Formula & Symmetry & Functional & Computed E$_{gap}$ [eV] & measured \\
\hline
C$_{14}$H$_{12}$CdO$_8$S & #13 & HSE06 & 4.40 & - \\
TlPdPaSe$_3$ & #63 & HSE06 & 1.29 & - \\
CaLa$_2$Se$_4$ & #63 & HSE06 & 1.92 & - \\
CaCuBi & P63/mmc & HSE06 & 0.10 & - \\
BaTi$_{11}$O$_{20}$ & #2 & r²SCAN+U & 0.64 & - \\
Ni$_3$Zn$_2$Si & #65 & HSE06 & 0.00 & - \\
C$_{10}$H$_9$NO$_5$S & #2 & HSE06 & 4.72 & - \\
Co3RhAs4 & Pm & HSE06 & 0.00 & - \\
La4Al5Br2 & Cmmm & r2SCAN & 0.00 & - \\
ZnIn$_2$Ga$_9$ & #123 & r2SCAN & 0.00 & - \\
Li$_4$Mn$_3$HfS$_8$ & #166 & HSE06 & 0.00 & - \\
InCrUO$_6$ & #163 & HSE06 & 2.85 & - \\
Zr$_3$Fe$_2$Ge$_4$ & #12 & HSE06 & 0.00 & - \\
GaPaS$_4$ & #141 & r2SCAN & 1.14 & - \\
Sr2PbV2O8 & R3m & HSE06 & 4.76 & - \\
hafnium(IV) oxide & #60 & r2SCAN & 4.79 & HfO2 (amorphous): band gap = 5.7 eV (electron energy loss spectroscopy) \\
Ni3Ru2Ir4 & C2/m & HSE06 & 0.00 & - \\
CsVO2(SO4) & Pbcm & HSE06 & 3.34 & - \\
Hf6ZnIn5 & Cmmm & r2SCAN & 0.00 & - \\
Co$_2$Al$_3$ & #139 & r2SCAN & 0.00 & - \\
Y$_4$GeSeS$_2$ & #10 & HSE06 & 0.00 & - \\
TlReOBr4 & C2/m, monoclinic & HSE06 & 0.00 & - \\
CsLiLaCl$_5$ & #15 & HSE06 & 6.29 & - \\
CuPdO$_3$ & #65 & r2SCAN & 0.00 & - \\
RbNa$_3$(NO$_3$)$_4$ & #155 & HSE06 & 4.95 & - \\
Li2Hg(HF2)F4 & C2/m & r2SCAN & 0.95 & - \\
MgZn14Ga & Amm2 & r2SCAN & 0.00 & - \\
Li$_2$In(HPO$_4$)(PO$_4$) & #4 & HSE06 & 6.14 & - \\
BaMg$_5$Sb$_4$ & #164 & HSE06 & 0.81 & - \\
Np$_2$O$_3$Cl$_4$ & #2 & HSE06 & 2.41 & - \\
RbScVCl$_6$ & #163 & HSE06 & 3.33 & - \\
CaMgPd$_2$Si$_2$ & #164 & HSE06 & 0.00 & - \\